crystal, space group, system, theory, remark, result
homogeneous gas-phase protolytic reaction between Al(CH₃)₂Cl and CH₃SH producing Al(CH₃S)(CH₃)Cl and CH₄, -, -, transition-state theory with Eckart tunneling on PBE0-D3(BJ)//ωB97X-D3(BJ), the same calculation in ωB97M-V missed its lab check on rates, log10 of the high-pressure-limit rate constant (cm³ molecule⁻¹ s⁻¹) at 100 °C -15.3; log10 of the high-pressure-limit rate constant (cm³ molecule⁻¹ s⁻¹) at 200 °C -15.1; log10 of the high-pressure-limit rate constant (cm³ molecule⁻¹ s⁻¹) at 300 °C -15.0; log10 of the high-pressure-limit rate constant (cm³ molecule⁻¹ s⁻¹) at 400 °C -14.9
zinc-blende carborundum, -, "Si interstitial (Siᵢ), 3C polytype, charge +2, Td symmetry, atom: the defect's Si, with 4 C and 6 Si as neighbours", DFT (r2SCAN), the ground state's spin is unsure; another spin is lower in r2SCAN, "largest eigenvalue of the on-site force-constant matrix (all other atoms held fixed) 28.2 eV/Å²; middle eigenvalue of the on-site force-constant matrix with all other atoms held fixed 27.3 eV/Å²; on-site IFC (softest axis, other atoms fixed) 26.2 eV/Å²"
a shorted capacitor of wurtzite Al0.67Sc0.33N (0001) between Ti-ended TiN(111) electrodes, -, "8 cation planes thick, ordered alloy with zigzag chains of the rarer cation, rock-salt TiN strained to fit the film, abrupt single-domain model, polarized from bottom to top, with one added H atom in the bottom electrode, one per 55 Å², neutral cell", r2SCAN+rVV10, not checked against measurements; the electrode is strained by up to 5.6%, distance from the added H to the nearest Ti after relaxation 1.65 Å; distance from the added H to the nearest N after relaxation 1.92 Å
the gas-phase ion-pair formation e⁻ + Zr(NMe2)(OH)2 → Zr(OH)2⁻ + NMe2⁺ (rearranged) + e⁻, -, -, ωB97M-V//ωB97X-D3(BJ), not checked against measurements, thermochemical reaction threshold ΔE(0 K) 9.15 eV
wurtzite aluminium nitride, -, "Hf-on-Al substitution neighboring a Si-on-Al substitution (HfAl–SiAl), charge 0, atom: Hf with 4 N at 2.02 to 2.17 Å, part of the defect", DFT (r2SCAN), -, net Bader charge on Hf in the ground state 2.05 e
"anatase TiO₂:Dy,H (1 Dy replacing Ti, 1 interstitial H, 16-formula-unit cell)", -, "lowest arrangement found, stress-free, space group Pm, the ideal anatase cell's axes a ≤ b", r2SCAN+rVV10, not checked against measurements, length of lattice vector a 3.795 Å; lattice parameter b 3.799 Å; c 9.723 Å; V/Z 35.04 Å³; max. cell-angle deviation from 90° 0.4 °
amorphous InGa₃Zn₂O₈ capped with amorphous HfO₂, -, "O atom (bonded to 1 Ga at 1.90 Å, 1 Zn at 1.99 Å and 1 Hf at 2.03 Å; 3.1 Å from the defect's centre; 0.2 Å into the amorphous InGa3Zn2O8 from the interface) at a Ga vacancy with added 3 H (charge 0; 2.5 Å into the amorphous InGa3Zn2O8 from the interface) in a stack", HSE06 ΔSCF, atoms' shifts narrowly missed their lab check; one small model of the interface, O 1s core-level shift with respect to the mean binding energy in the interior of a-InGa₃Zn₂O₈ without the defect -0.70 eV
amorphous GaZnO_x (Ga/Zn = 1/5), -, "O atom (bonded to 4 Zn at 1.94 to 2.30 Å), defect-free, quenched sample 3", LAK on r2SCAN geometries, such values missed their lab check; a learned potential made the glass, NQCC C_Q for ¹⁷O 1.80 MHz
IrO2, P42/mnm, "Ag on Ir's site, rich limits set by the pure elements or spontaneous vacancies, ignoring other compounds", PBEsol on r2SCAN geometries, not checked against measurements, "Ag impurity formation energy in the Ir-rich limit, referenced to bulk Ag 2.69 eV; Ag impurity formation energy in the O-rich limit, referenced to bulk Ag 0.04 eV"
glassy La₂Si₂O₇, -, "one Ne atom, at one cell's bottleneck, centred 1.87 Å from the nearest atom of the undisturbed glass, closest contact Ne to O 2.37 Å", rev-vdW-DF2 on r2SCAN+rVV10 geometries, "not checked against measurements; a learned potential made the glass; bonds of the glass change; the gas only turns or shifts at the saddle; counted from a lower form of the glass; a structure isn't fully relaxed; the top is approximate, as no saddle converged", migration barrier from the lowest-energy site to the highest saddle point on the most favorable path through the glass 1.38 eV
O vacancy with 2 H atoms added near the interface between Al₂O₃ and GaN(0001), -, "1.1 Å into the amorphous Al2O3 from interface 1, the Ga face, (0001), of GaN against Al2O3", hybrid DFT (HSE06), one site in one model; includes a wider rearrangement of the stack; a lower structure may be missing; not checked against measurements, "passivation energy referenced to molecular H₂ (negative = exothermic, EF at mid-gap of GaN) -0.40 eV"
low-density amorphous InGaZnO₄ (4.75 g/cm³) with one O atom replaced by F, -, "at an O site originally bonded to Zn at 2.06 Å, In at 2.07 Å, In at 2.09 Å", hybrid DFT (HSE06), a learned potential made the glass; not checked against measurements; one site in one model, "Fermi level, counted upwards from the conduction band minimum, at which the ion takes two electrons and parts into a neutral O vacancy and a distant ion (charge +1) -0.34 eV"
p(2×2)-O on Ru(0001) at a quarter monolayer in hcp hollows, -, "band of the up-and-down vibration of H bonded to three Ru (2 modes per cell) at the reacting site after the step H2 → H* + H* (H2 dissociates at a bond to H), 1.0 nm² cell", r2SCAN+rVV10, such values missed their lab check in r2SCAN+rVV10; the product may have lower forms, lower end of the band's harmonic frequency range 1172 cm⁻¹; ν̃_harm of the band's highest-wavenumber component 1194 cm⁻¹
α-AlF3(01-12) at its sixfold site, -, "reaction Al* + F* + Ga(NMe2)3(g) → Al(NMe2)* + GaF(NMe2)2(g) at a top Al atom (originally bonded to 6 F), 1.92 nm² cell", HSE06-D3(BJ)//r2SCAN+rVV10, not checked against measurements, ΔE_rxn for the ligand-uptake step 0.45 eV
TiAl (titanium monoaluminide), P4/mmm, "L10 structure, in uniaxial strain normal to (110), lateral lattice held", DFT (r2SCAN), -, volume change at 1.2% tensile strain 1.2 %; volume change at 3% tensile strain 3.0 %; volume change at 6% tensile strain 6.0 %; volume change at 9% tensile strain 9.0 %
beta-trisilicon tetranitride, P6₃/m, "B-on-Si substitution neighboring a Hf-on-Si substitution (BSi–HfSi), charge 0, spin 1/2, about Cs symmetry, nucleus: Hf with 5 N at 1.97 to 2.62 Å, part of the defect, 2.04 Å from the atom with the most spin", r2SCAN on HSE06 geometries, the isotropic part lacks core polarization, A_iso(¹⁷⁷Hf) -23.8 MHz; dipolar ¹⁷⁷Hf hyperfine coupling constant T (A∥ = a_iso + 2T) 4.39 MHz
Al4Sb3As, P-43m, "Fe on Al's site, an ordered alloy", DD-RSH-CAM, -, "shortest Fe–As bond length, q = 0 2.51 Å; off-centre displacement of the Fe atom at charge 0 0.07 Å; shortest Fe–As bond length, q = -1 2.53 Å; off-centre displacement of the Fe atom at charge -1 0.10 Å"
a-InGaZnO (In:Ga:Zn = 1:3:2), -, "Ga atom (bonded to 5 O; 3.88 Å from the defect) at an O vacancy (charge 0; the missing O was bonded to 1 In, 2 Ga and 1 Zn; nearest metals In at 1.6 Å, Ga at 2.0 Å, Zn at 2.1 Å, Ga at 2.2 Å and Zn at 3.6 Å)", DFT (r2SCAN), not checked against measurements; a learned potential made the glass; with the core hole its sign may differ, Ga 1s BE shift (initial state only) vs. mean Ga BE of the defect-free film 0.20 eV; initial-state Ga 1s core-level shift (CLS) from the same atom's binding energy in the pristine structure 0.19 eV
gas-phase dissociative ionization e⁻ + SiMe3(NMe2) → SiMe3 + NMe2⁺ (rearranged) + 2 e⁻, -, -, B2GP-PLYP-D3(BJ)//ωB97X-D3(BJ), not checked against measurements, thermochemical reaction threshold ΔE(0 K) 9.77 eV
α-cristobalite SiO2(101) with 4.9 single silanols per nm², -, "F atom (in F4H3N2W; bonded to W; accepting an H bond from O; one of 3 alike) of the adsorbed product of the step O-WF5* + N2H4 → O-WF4(NHNH2)* + HF (earlier: WF6 binds at O-H and loses F as HF), coverage 0.61 per nm²", PBEsol ΔSCF on r2SCAN+rVV10 geometries, "its lab check passed, but had no case like this; the product may have lower forms", "F 1s BE (vs. E_vac of the adsorbate-free surface, one-point calibration to experiment) 690.89 eV"
"F-terminated rutile TiO₂(110) with terminal and bridging fluorine densities of 5.2 and 5.2 nm⁻², respectively", -, "etch step *TiF + *O + HF(g) + H2O(g) → *TiF-F + *O-H + H2O(g) (HF splitting its H-F bond over TiF and O, with H2O as the proton's relay), 1.15 nm² cell", r2SCAN+rVV10, "not checked against measurements; a higher saddle may lie on the way; sensitive to the slab's thickness; the saddle covers only a later part of the step; the surface is metastable, as it has a lower form", forward activation barrier starting from the adsorbed reactant 0.82 eV; transition-state energy vs. reactants at infinite separation -0.06 eV
interfacial Ti in the Cu(111)/two-layer graphene coincidence supercell, -, "substituting for Cu 0.7 Å from the interface plane, one solute atom per 0.66 nm², matched at 12:13 surface cells, rotated by 16.1°, graphene strained by -1.5% and -1.5%", r2SCAN+rVV10, "not checked against measurements; an idealized interface, with no sites tried inside the graphene", segregation energy from substitutional solution in bulk copper (negative when the solute is bound) -0.13 eV
elementary step CCHCO* + * → CHC* + CO* on Ir(100), -, -, harmonic transition-state theory on rev-vdW-DF2, this method missed its lab check on barriers, "log10(k1/s⁻¹), forward step, T = 200 °C 10.8; log10(k1/s⁻¹), forward step, T = 300 °C 11.2; log10(k1/s⁻¹), forward step, T = 400 °C 11.5; common logarithm of the rate constant of the back reaction in s⁻¹ per site, at 300 °C and unit coverages -0.9"
OH-terminated β-Ga₂O₃(010) with 5.8 terminal and 5.8 bridging hydroxyls per nm², -, "N atom (in C6H18N3Ti; bonded to 2 C and Ti; one of 2 alike) of the adsorbed product of the step O-H* + Ti(NMe2)4 → O-Ti(NMe2)3* + HNMe2, coverage 0.73 per nm²", PBEsol ΔSCF on r2SCAN+rVV10 geometries, not checked against measurements; the product may have lower forms, N 1s XPS chemical shift vs. N bonded to 2 C and Ti in gas-phase Ti[N(CH3)2]4 -0.19 eV
single Al adatom at a densely packed step edge of Au(100), -, -, r2SCAN+rVV10, this method missed its lab check on metal adatoms, "adatom adsorption energy at the lower step edge, referenced to the isolated atom (negative if bound) -4.595 eV"
the reaction CHNH2* → NH2* + CH* on Sc/Si-terminated ScSi(010) (axes c < a < b), -, -, rev-vdW-DF2, not checked against measurements, "reaction energy E_rxn, non-interacting separate adsorbates -1.44 eV"
polar o-HfO₂ with 12.5% of the cations replaced by Sc and 3.12% of the O sites left vacant as compensation, -, "(111) film at 0% biaxial strain, one quasi-random Hf28Sc4O62 cell, uniform polarization reversal with the polar and spacer layers swapping roles", DFT (r2SCAN), the same calculation in r2SCAN+rVV10 missed its lab check; real films switch at far lower fields, "ideal coercive field from the steepest point of the switching energy profile, forward 11.0 MV/cm; Ec,int from the path's maximum slope, backward direction 11.5 MV/cm"
Cl₂ adsorbate on the clean (111) surface of platinum, -, "coverage 0.94 per nm², reacted: split into 2 × Cl (on Pt), 1 Cl-Cl bond opened", vdW-DF2, -, shortest bond length between an Cl atom of the adsorbate and an Pt atom of the surface 2.51 Å
"freestanding HfO₂ membrane with (1̄11) faces and 6 cation layers, derived from the monoclinic P21/c polymorph", -, "with 2 H2O taken up on each face, doped with 1 Si for Hf per 44 Å² cell, dopants in the second cation layer", r2SCAN+rVV10, not checked against measurements, mean Si ECoN 4.0; average Si–ligand distance in the first coordination shell 1.627 Å; average q_Bader(Si) 3.22 e; average change in bond vectors far from the dopants 0.03 Å
gaseous Zr(NHMe)(OMe)3, -, name: trimethoxo(methylamido)zirconium, G0W0@ωB97X-D3(BJ)//ωB97X-D3(BJ), not checked against measurements, "EB of occupied level 7 (numbered from the HOMO, degenerate levels grouped) 13.8 eV; EB of occupied level 8 (numbered from the HOMO, degenerate levels grouped) 14.5 eV; EB of occupied level 9 (numbered from the HOMO, degenerate levels grouped) 14.9 eV; EB of occupied level 10 (numbered from the HOMO, degenerate levels grouped) 15.1 eV; EB of occupied level 11 (numbered from the HOMO, degenerate levels grouped) 15.2 eV; EB of occupied level 12 (numbered from the HOMO, degenerate levels grouped) 15.2 eV"
homogeneous gas-phase protolytic reaction between SiHCl₂OCH₃ and CH₃OH producing SiCl₂(OCH₃)₂ and H₂, -, -, ωB97M-V//ωB97X-D3(BJ), -, 298 K reaction enthalpy -107.1 kJ/mol; Gibbs free energy of reaction at 100 °C and 1 bar -86.9 kJ/mol; Gibbs free energy of reaction at 200 °C and 1 bar -81.4 kJ/mol; Gibbs free energy of reaction at 300 °C and 1 bar -76.2 kJ/mol; Gibbs free energy of reaction at 400 °C and 1 bar -71.1 kJ/mol
HfZrO₄ (hafnium zirconate), Pc, "Ta-on-Hf substitution (TaHf), polar orthorhombic phase, Hf and Zr in alternate (001) planes, charge -2, spin 1/2, about C1 symmetry, nucleus: O with 1 Ta at 2.06 Å, 1 Hf at 2.13 Å and 1 Zr at 2.15 Å, 2.06 Å from the atom with the most spin", r2SCAN on HSE06 geometries, this charge is never the stable one, ¹⁷O quadrupole coupling constant 2.15 MHz; net spin within the atom's Voronoi cell 0.039 electrons